DFT results

When the first transition state in the aqueous cleavage of the Sn-O bond of Sn(CH3)2(OH)-OSn(OH)2CH3 (a cluster model of a tin-oxo resist) by F⁻ (3 further explicit waters, etchant at 1 mol/L, a path on which the metal first binds the new group; at this point: Sn-F forms and Sn-O breaks) is calculated with B3LYP-D4/C-PCM, the Sn–O_LG distance (LG: leaving group) is 2.068 Å, the magnitude of the imaginary vibrational frequency is 59 1/cm, the length of the forming Sn–F bond is 3.035 Å and the attack angle relative to the bond to the leaving group is 56 deg. We ran ωB97X-D3(BJ) on the gas-phase proton-transfer reaction Sn(CH$_3$O)Cl$_3$ + CH$_3$OH → Sn(CH$_3$O)$_2$Cl$_2$ + HCl and found that its d(Sn–O) of the new bond in the first product is 1.92 Å, its Sn–O Mayer bond order in the first product (new bond) is 0.97, its Sn Hirshfeld charge (first product) is 0.69 e, its r_H–Cl (new bond in product 2) is 1.28 Å and its Mayer bond order of the second product's new hydrogen–chlorine bond is 0.99. When the intermediate (INT) along the aqueous-phase pathway for Sn–O bond breaking by F⁻ in the SnF$_3$-OSn(OH)$_3$ cluster model of SnO$_2$ (3 further explicit waters, etchant at 1 mol/L, a path on which the metal first binds the new group; at this point: with the bond whole and a new group other than water on the metal) is calculated with B3LYP-D4/C-PCM, the Sn–O_LG distance (LG: leaving group) is 2.115 Å.